First-principles data

According to GGA-PBE, the (100) face of orthorhombic Hf3ZrN4 (space group Imm2) (thickness t = 6.3 Å) has an E_surf of 2.42 J/m².
According to GGA-PBE, tetragonal Ga2AlP3 (space group I-4m2) (remark: doubtful: it includes the strain energy of another functional's geometry) has a ΔHf of -0.47 eV/atom.